At the r²SCAN molecular dynamics level, the N recoil in cubic BN (F$\bar{4}$3m, no. 216) (E$_{PKA}$ = 97.2 eV, single run, coordination 4 B, 184-atom box, 0 K, recoil angle ≈3° to [$\bar{1}$$\bar{1}$$\bar{1}$] and 3° to a PKA-to-neighbor bond vector, impact parameter b = 0.1 Å for B 1.6 Å ahead) shows a time of the highest potential energy of 41.4 fs, a distance of the struck atom from its site (at the highest potential energy) of 0.63 Å, a closest B-B approach in the cell of 1.31 Å, a closest B-N approach in the cell of 0.74 Å and a closest N-N approach in the cell of 1.04 Å.